compound, space group, system, method, remark, result
amorphous oxide of In and Zn in the atomic ratio 1:2, -, "Zn atom (bonded to 4 O at 1.99 to 2.10 Å), quenched sample no. 4, free of defects", HSE06 on r²SCAN geometries, such values missed their lab check; a learned potential made the glass, ⁶⁷Zn quadrupole coupling constant (C_Q) 21.0 MHz
amorphous oxide of In and Ga in the atomic ratio 1:1, -, "O atom (neighbours Ga at 1.82 Å (which has 4 O), In at 2.07 Å (5 O), In at 2.09 Å (6 O)), quenched sample no. 7, free of defects", HSE06 ΔSCF on r²SCAN geometries, not checked against measurements; a learned potential made the glass, oxygen 1s core-level binding energy minus its mean value in the film without defects 0.09 eV
second transition state in the aqueous cleavage of the Ge-Ge bond of GeH(GeH3)2-GeH3 (a cluster model of germanium) by F⁻ with NH4⁺, -, "3 further explicit waters, etchant at 1 mol/L, its parts already together, direct path with no adduct; at this point: Ge-O forms and H transfer", ωB97M-V/SMD//B3LYP-D4, -, IAO partial charge of the central Ge 0.57 e; IAO charge q(Ge) of the leaving atom -0.11 e; forming-bond Ge–O Wiberg index 0.35
Co-for-Ni substitution at the Σ7 [-111] (321) symmetrical tilt GB of NiAl (CsCl prototype), -, solute concentration per unit boundary area: 1.09 nm⁻², RPBE, not checked against measurements, minimum E_seg with respect to an equivalent bulk NiAl site (negative if bound) -0.07 eV
anatase TiO2 (I41/amd) with Hf on 6.25% of the Ti sites (1.8×10²¹ cm⁻³), -, "periodic array of neutral dopants, at the undoped r2SCAN lattice, site symmetry -42m", r²SCAN, not checked against measurements, average first-shell distance around hafnium 2.031 Å; min. NN distance of Hf 2.004 Å; maximum nearest-neighbour distance of Hf 2.086 Å; shift of Hf away from its nominal lattice site 0.00 Å; mean nearest-neighbour distance at the substitution site in the pristine host 1.951 Å
Ti atom inserted into amorphous Pd80Si20, -, "relaxed from the largest voids, site-averaged", RPBE on r²SCAN geometries, the same calculation in r2SCAN missed its lab check; a learned potential made the glass; other atoms move most in some hops; single hops understate the barrier to diffusion, smallest single-jump activation barrier 0.69 eV
Ru diffusion within the Σ5 symmetric tilt grain boundary with (310) boundary plane and [001] tilt axis in fcc Cu, -, -, RPBE, the same calculation in r2SCAN missed its lab check, segregation energy relative to the most stable site in bulk Cu (negative = favourable) -0.08 eV
amorphous form of InGaZnO4, -, "Zn atom (bonded to 4 O; 3.36 Å from the defect) at an O vacancy (charge +2; the missing O was bonded to 2 Ga and 1 Zn; nearest metals Zn at 2.1 Å, Ga at 2.4 Å, Zn at 2.9 Å, Ga at 2.9 Å and In at 3.1 Å)", r²SCAN, such values missed their lab check; a learned potential made the glass, ⁶⁷Zn quadrupole coupling constant (C_Q) -17.0 MHz; asymmetry parameter of the nuclear quadrupole interaction 0.74
"F adsorbed on clean GaAs(110), coverage 1.5 nm⁻²", -, "periodic surface cell, 1.35 nm² in area", HSE06//r²SCAN+rVV10, "a rebuilt layer, which a real surface needn't reach; r2SCAN+rVV10 missed its lab check on level shifts", HOMO level of the slab's upper half relative to vacuum -5.65 eV; conduction band edge of the slab's upper half on the absolute (vacuum) scale -4.16 eV
C, Fd-3m, "Al on C's site next to Si on C's site, in its lowest form at each charge", HSE, -, "change in defect formation energy at -1.5% volumetric strain under hydrostatic deformation, charge state +1, Fermi level at the VBM 669 meV; change in defect formation energy at +1.5% volumetric strain under hydrostatic deformation, charge state +1, Fermi level at the VBM -658 meV; formation energy shift for q = +1 at E_F = E_V under -2% in-plane biaxial strain on (001), energetically preferred orientation 1699 meV; formation energy shift for q = +1 at E_F = E_V under +2% in-plane biaxial strain on (001), energetically preferred orientation -1311 meV; change in defect formation energy at -1% strain under uniaxial stress along [110] for charge state +1, most favorable orientation, Fermi level at the VBM 275 meV; change in defect formation energy at +1% strain under uniaxial stress along [110] for charge state +1, most favorable orientation, Fermi level at the VBM -473 meV"
isolated Mg atom on a suspended pristine InSe monolayer, -, -, r²SCAN+rVV10, not checked against measurements; may not be converged; a lower state that displaces an atom of the sheet isn't counted, through-sheet diffusion barrier from the deepest site 1.17 eV
α-cristobalite SiO2(101) with 4.9 single silanols per nm², -, "band of the umbrella of CH3 bonded to N (6 modes per cell) at the reacting site after the step O-H* + Mo(NMe2)4 → O-Mo(NMe2)3* + HNMe2, 1.6 nm² cell", GGA-PBEsol, "not checked against measurements; the product may have lower forms; rough, from few k-points", "I_IR per cell (in-plane, x + y) 23 km/mol"
rutile germanium(IV) oxide, -, "cobalt-for-germanium substitution, total magnetization (μB): 0 for q = -1, 1 for q = -2, metastable minimum for q = -2", DD-r²SCAN, a lower electronic state was found; such values missed their lab check, emission FWHM at 0 K for hole capture in charge state -2 0.69 eV
GaAlAs2 (P-4m2) doped with tellurium to 3.4×10²⁰ cm⁻³ (1.56% of the arsenic sites), -, "ordered alloy phase, periodic dopants in the neutral charge state, lattice vectors of the r2SCAN-relaxed undoped host", r²SCAN, the same calculation in HSE06 missed its lab check, "Δm*_opt/m*_opt due to SOC (rigid-band undoped host, same electron count) 0.0 %"
a single Ir adatom at a B step (with a triangular microfacet) of Pd(111), -, -, RPBE, "the same calculation in r2SCAN+rVV10 missed its lab check on barriers; the adatom is metastable, as it's lower once it enters or rearranges the surface; the slab's magnetism may be an artefact", "E_a for hopping on the upper terrace 0.066 eV; barrier to adatom hopping along the ascending step edge, on the lower terrace side 0.588 eV; step-descent barrier by hopping, from the upper step edge 0.586 eV; ΔE_ES for the hopping mechanism, E_TS(descent) − E_TS(terrace) 0.532 eV; exchange barrier for interlayer transport down the step, measured from the upper-edge site 0.028 eV; ΔE_ES for the exchange mechanism, E_TS(descent) − E_TS(terrace) -0.026 eV"
"initially bare Si(111), with adatoms and rest atoms (2×2), after adsorbing 15.6 F per nm²", -, 1.53 nm² cell, r²SCAN+rVV10, "a rebuilt layer, which a real surface needn't reach", average Bader charge on added F atoms coordinated to 1 Si -0.86 e; ⟨d(F–Si)⟩ for added F bonded to 1 Si 1.579 Å